First-principles data

With transition-state theory on optB88-vdW//r²SCAN+rVV10, we obtain for the reaction Mo(PhEt)2 → Mo(PhEt)* + PhEt* (Mo(PhEt)2 = bis(ethylbenzene)molybdenum) on bare Pt(111) (1.07 nm² cell, gas at 10 Pa) (remark: r2SCAN+rVV10 missed its lab check on sticking probabilities; a by-product's leaving isn't counted; a structure isn't fully relaxed; crowded by its periodic images; from a constrained structure, not a true saddle; its electronic state is in doubt; the adsorbed molecule has a nearly broken bond; with estimated vibrations) a log10 of the net rate per site in s⁻¹, ignoring competing reactions (150 °C) of 4.2, a log10 of the net rate per site in s⁻¹, ignoring competing reactions (250 °C) of 4.1, a log10 of the net rate per site in s⁻¹, ignoring competing reactions (350 °C) of 4.1 and a log10 of the net rate per site in s⁻¹, ignoring competing reactions (450 °C) of 4.0.
Calculations on a Cl atom (bonded to Hf, and to Al of the surface; one of 2 alike) of intact adsorbed HfCl4 on clean a-Al2O3 slab (surface coverage 0.90 nm⁻²) with r²SCAN ΔSCF on r²SCAN+rVV10 geometries (remark: not checked against measurements; one small patch, and a learned potential made the glass; at best metastable, as a reacted form is lower) yield a core-level Cl 2p3/2 binding-energy shift (relative to Cl bonded to Hf in gaseous HfCl4) of -0.72 eV, an initial-state part of the Cl 2p3/2 shift (relative to Cl bonded to Hf in gaseous HfCl4) of 0.13 eV and a final-state (screening) part of the Cl 2p3/2 shift (relative to Cl bonded to Hf in gaseous HfCl4) of -0.85 eV.